Calculated properties

SevenNet-l3i5 (machine-learned potential) run on (0001)-oriented Au7Ag2 surface (#162), film thickness 14.2 Å finished: surface energy = 0.6 J m-2
HSEsol run on (100)-oriented CsAgBiCl6 surface (#5), film thickness 3.6 Å (remark: doubtful: it includes the strain energy of another functional's geometry) finished: surface energy = 0.2 J m-2